DFT results

| formula | symmetry | case | functional | remark | surface energy [J/m2] |
|---|---|---|---|---|---|
| intermetallic Pt₃In₃Sn₄ | Im3̄m | (211)-oriented surface | DFT-r2SCAN | - | 0.54 |
| CaBe2Ge2-type TbIr₂Si₂ | - | (111)-oriented surface | DFT-r2SCAN | - | 1.86 |
| YZr₁₁N₁₆ (yttrium zirconium nitride) | Pm | (101̄)-oriented surface | DFT-r2SCAN | - | 1.75 |
| LiCu₅Nb₂S₈ (lithium copper niobium sulfide) | I4̄m2 | (001)-oriented surface, alt. termination | DFT-r2SCAN | may be polar | 0.57 |